First-principles data

Q: What does r2SCAN+rVV10//rev-vdW-DF2 give for the surface reaction SiH(CH3)3* → Si(CH3)3* + H* over Ir(111) in the presence of 3.1 adsorbed acac groups per nm² (1.61 nm² cell, acac: acetylacetonate) (remark: the same calculation in rev-vdW-DF2 missed its lab check on clean surfaces' barriers; the layer has a lower arrangement that the search missed; the barrier may be too high, as the path starts above the reactants' lowest state; the layer rearranges into a higher form than its reference, and a lower one may exist; the search may have missed a lower arrangement of the layer)?
A: The activation energy from the adsorbed reactant is 0.76 eV and the transition-state level on the energy profile, with the gas-phase reactant as zero is 0.37 eV.